First-principles data

1. NbRuRhPt in #47: v2-sregTM average DOS within approximately ±0.4 eV of the Fermi level 0.598 states/eV per atom
2. TaPtCu4 in #216, Pd at the Cu position (PdCu), on 1 of 16 sublattice sites: r²SCAN+rVV10 average DOS within approximately ±0.4 eV of the Fermi level 0.439 states/eV per atom